reaction CO* → C* + O* on Al/Co-terminated CoAl(110) precovered with 6.6 O per nm², 0.91 nm² surface supercell; harmonic transition-state theory on rev-vdW-DF2 (remark: this method missed its lab check on clean surfaces' barriers; the program warned about an electronic state); log10 of the forward rate constant in s⁻¹ (200 °C): -4.4; log10 of the forward rate constant in s⁻¹ (300 °C): -1.5; log10 of the forward rate constant in s⁻¹ (400 °C): 0.5
IrO2 in P42/mnm, Ir-site Y (YIr), chemical potentials bounded by the elemental phases or spontaneous vacancy formation, competing compounds not considered; optB86b-vdW on r²SCAN geometries (remark: not checked against measurements); solution energy (Ir-rich, Y from bulk Y): -5.76 eV; solution energy (O-rich, Y from bulk Y): -8.60 eV
Pt in Fm-3m, interstitial Br, under 1 bar each of HBr and H2, if no compound forms; r²SCAN (remark: not checked against measurements; run without spin, though r2SCAN would give the crystal moments; the small cell strains the interstitial, raising its energy); log10 of the solubility in Br atoms per host atom (100 °C): -104.2; log10 of the solubility in Br atoms per host atom (400 °C): -60.2; log10 of the solubility in Br atoms per host atom (800 °C): -39.7
Pd(111)/Al0.67Sc0.33N(0001)/Pt(111) capacitor, listed top to bottom, with wurtzite Al0.67Sc0.33N, short-circuited, 8 cation planes thick, ordered alloy with zigzag chains of the rarer cation, fcc Pt and fcc Pd strained to fit the film, abrupt single-domain model, polarized toward the top interface; RPBE on r²SCAN+rVV10 geometries (remark: not checked against measurements); out-of-plane electric field in the film (negative if it opposes the polarization): 0.0 MV/cm
(111)-oriented BaTiO3/BaSnO3 perovskite superlattice, 1 and 1 cation planes in turn, stress-free, space group Fm-3m, pseudocubic axes a ≤ b ≤ c, single domain at 0 K and fixed strain; LDA (remark: the same calculation in r2SCAN+rVV10 missed its lab check); permittivity between fields of ±1 MV/cm (normal to the layers): 29.0; polarization induced by 1 MV/cm (normal to the layers): 2.48 μC/cm²; energy density stored at 1 MV/cm (normal to the layers): 1.23 J/cm³
4H-SiC, Si-site vanadium next to C-site S, 4H polytype, charge +3, on the C site with 4 Si at 1.89 Å and the Si site with 4 C at 1.88 to 1.89 Å, atom: S with 3 Si at 2.20 Å and 1 V at 2.47 Å, part of the defect; PBEsol ΔSCF on r²SCAN geometries (remark: such values missed their lab check, which had only other elements); core-level S 2p binding-energy shift (relative to S on C's site at charge +2): -0.08 eV
ScAl7N8 in Cm, Al-site Nb (NbAl), ordered alloy, Wyckoff position 2a, coordinated by 4 N at an average distance of 1.91 Å; HSE (remark: less sure for a partly filled d or f shell; a charge may not be stable; the host's gap may be too narrow); transition level above valence band (-1/-2): 5.30 eV; transition level below conduction band (-1/-2): 0.05 eV
Mg atom occupying an Hf site in amorphous Hf41Si11N48, mean of the per-site values; PBEsol on r²SCAN geometries (remark: not checked against measurements; a learned potential made the glass); substitution energy (against bulk Mg and bulk Hf): 1.58 eV
InGaZnO4 (amorphous, surface OH: 6.9 nm⁻²), band of the rock of CH3 bonded to Si (the 3rd highest in wavenumber of 3 such; one mode per cell) at the reacting site after the step O-H* + SiMe3(NMe2) → O-SiMe3* + HNMe2, 1.2 nm² supercell; GGA-PBEsol (remark: not checked against measurements; one small patch, and a learned potential made the glass; the product may have lower forms); infrared intensity (per cell, field normal to the surface): 0.1 km/mol
amorphous In-Ga-O with In:Ga = 2:1, O atom (neighbours Ga at 2.08 Å (which has 5 O), In at 2.17 Å (4 O), In at 2.25 Å (5 O), In at 2.32 Å (6 O); 3.05 Å from the defect) at an O vacancy (charge +2; the missing O was bonded to 3 In; nearest metals In at 2.3 Å, In at 2.6 Å, Ga at 2.9 Å, In at 3.3 Å and Ga at 3.4 Å), spectral broadening 1 eV, measured ZnO peak used as the energy calibration standard; LAK with a full core hole on r²SCAN geometries (remark: not checked against measurements; a learned potential made the glass); peak cross-section of the O K-edge absorption (1st of 3 peaks): 0.77 Mb; peak cross-section of the O K-edge absorption (2nd of 3 peaks): 0.75 Mb; peak cross-section of the O K-edge absorption (3rd of 3 peaks): 0.81 Mb
monoclinic ZrO2 in P21/c, S on O's site, charge +1, spin 1/2, on the O site with 3 Zr at a mean 2.09 Å, about C1 symmetry, nucleus: O with 3 Zr at 2.07 to 2.25 Å and 1 S at 2.34 Å, 2.34 Å from the atom with the most spin; HSE (remark: this charge is never the stable one); isotropic ¹⁷O hyperfine coupling a: -55.2 MHz; axial ¹⁷O hyperfine coupling b (A∥ = a + 2b): -46.0 MHz; quadrupole coupling eQVzz/h of ¹⁷O: -3.28 MHz; field-gradient asymmetry η: 0.29; net spin on the atom (in its Voronoi cell): 0.276 electrons; net s spin on the atom (in its PAW sphere): 0.008 electrons
HfZrO4 in Pc, W-F pair (WHf–FO), polar orthorhombic phase, Hf and Zr in alternate (001) planes, charge 0, spin 3/2, on the O site with 2 Hf and 1 Zr at a mean 2.11 Å, about C1 symmetry, nucleus: O with 2 Zr at 2.01 to 2.14 Å and 1 W at 2.06 Å, 2.06 Å from the atom with the most spin; r²SCAN on HSE06 geometries (remark: in a test radical the isotropic part was over 25% off the all-electron value); isotropic ¹⁷O hyperfine coupling a: -4.91 MHz; axial ¹⁷O hyperfine coupling b (A∥ = a + 2b): 1.91 MHz
one adsorbed As atom on the bare (110) surface of GaAs; GGA-PBEsol (remark: the same calculation in r2SCAN+rVV10 missed its lab check on barriers; a lower route may have been missed); hopping diffusion barrier in the easiest direction: 0.798 eV; hopping diffusion barrier in the second easiest direction: 1.026 eV
luzonite Ga3AlAs4 in P-43m, As-site I (IAs), ordered phase of the alloy; DD-RSH-CAM; transition level above valence band (+2/0): 1.47 eV; transition level below conduction band (+2/0): 0.42 eV
gaseous IrF(NH2), name: amidofluoroiridium; binary-encounter-Bethe (BEB) theory on G0W0 levels//ωB97X-D3(BJ) (remark: not checked against measurements; a ground state's spin is unsure); total electron-impact ionization cross section at 10 eV: 0.225 Å²; total electron-impact ionization cross section at 12 eV: 0.993 Å²; total electron-impact ionization cross section at 15 eV: 2.27 Å²; total electron-impact ionization cross section at 20 eV: 4.46 Å²; total electron-impact ionization cross section at 30 eV: 7.47 Å²; total electron-impact ionization cross section at 50 eV: 9.97 Å²
amorphous Ga-Zn-O with Ga:Zn = 1:1, O atom (bonded to 2 Ga and 1 Zn; 3.64 Å from the defect) at an O vacancy (charge 0; the missing O was bonded to 2 Ga and 1 Zn; nearest metals Ga at 1.5 Å, Ga at 1.6 Å, Zn at 2.3 Å, Zn at 3.3 Å and Ga at 3.6 Å); r²SCAN (remark: not checked against measurements; a learned potential made the glass; with the core hole its sign may differ); initial-state O 1s binding-energy shift (relative to its element's mean in the defect-free film): -0.61 eV; initial-state O 1s binding-energy shift (relative to the same atom without the defect): -0.14 eV
single Y atom on freestanding h-BN monolayer with a 21.8° tilt grain boundary of pentagon-heptagon (5-7) pairs containing N-N bonds; RPBE on r²SCAN+rVV10 geometries (remark: the same calculation in r2SCAN+rVV10 missed its lab check); binding energy (at its deepest site, against the free atom, positive if bound): 3.40 eV; energy relative to an adatom on the pristine sheet (at its deepest site): -3.45 eV
threefold-coordinated Si defect (bonded to three Si) to which H is added, near the interface of HfSiO4 on (001)-oriented Si, 0.6 Å from the bottom HfSiO4/Si(001) interface (interface 2), on the Si side; HISS (remark: one site in one model; shallow levels aren't counted; a lower structure may be missing); stable charge across the gap of Si: 0.00 e
amorphous oxide with a metal composition of In:Ga:Zn = 1:3:6, O atom (neighbours Ga at 1.87 Å (which has 4 O), Ga at 1.94 Å (4 O), Zn at 2.02 Å (4 O), In at 2.28 Å (6 O)), pristine, quenched model 6, 1 eV broadening, energies calibrated against the measured ZnO peak; LAK with a full core hole on r²SCAN geometries (remark: not checked against measurements; a learned potential made the glass); peak cross-section of the O K-edge absorption (1st of 2 peaks): 0.99 Mb; peak cross-section of the O K-edge absorption (2nd of 2 peaks): 1.18 Mb
(001)-oriented polar orthorhombic Hf0.5Zr0.5O2 (space group Pca2_1) between short-circuited nitrogen-terminated TiN(111) electrodes, 8 cation planes thick, ordered alloy, rock-salt TiN strained to fit the film, abrupt single-domain model, polarization counted from cubic fluorite, with 1/2 O removed for each outermost cation at its top interface, polarized away from the top interface, at the interface that the polarization points toward; r²SCAN+rVV10 (remark: not checked against measurements; the film reconstructed here); distance from the film's outermost cations to the electrode's first plane: 2.11 Å; buckling of the electrode's first plane: 0.15 Å; Bader charge of the nearer half of the electrode: -3.56 e/nm²; mean Bader charge of the film's outermost O: -1.26 e; greatest height of the film's O beyond its outermost cations: 0.48 Å
SF6 adsorption on clean P4_2/mnm SnO2(110), non-dissociative adsorption, θ = 0.78 nm⁻²; r²SCAN+rVV10 (remark: not checked against measurements; depends on the slab's thickness); adsorption energy (negative if bound): -0.53 eV
Si3N4 (amorphous, surface NH2: 4.3 nm⁻², surface NH: 4.3 nm⁻²), band of the Si-N stretch of NH2 bonded to Si (mixed with the wag of NH2 bonded to Si; the lower in wavenumber of 2 such; one mode per cell) at the reacting site before the step N-H* + SiMe3(NMe2) → N-SiMe3* + HNMe2, 1.2 nm² supercell; r²SCAN+rVV10 (remark: such values missed their lab check in r2SCAN+rVV10; one small patch, and a learned potential made the glass); harmonic wavenumber: 772 cm-1
fluorite CaF2, Al_i migration, path: the lowest for long-range travel, charge +1; GGA-PBEsol (remark: a rival form or path lies close; not checked against measurements); lowest principal value of the saddle's elastic dipole less the ground state's orientation average (positive if it expands the crystal): -2.9 eV; middle principal value of the saddle's elastic dipole less the ground state's orientation average (positive if it expands the crystal): -2.1 eV; highest principal value of the saddle's elastic dipole less the ground state's orientation average (positive if it expands the crystal): 10.5 eV
(110) MgF2 surface, reaction Mg* + 2 F* + Hdmae(g) → Mg vacancy + MgF(dmae)(g) + HF(g) (dmae = 2-dimethylaminoethoxide) at a top Mg atom (originally bonded to 5 F), surface unit cell of 1.58 nm²; r²SCAN+rVV10 (remark: this method missed its lab check on which materials etch); overall reaction energy per atom removed: 6.02 eV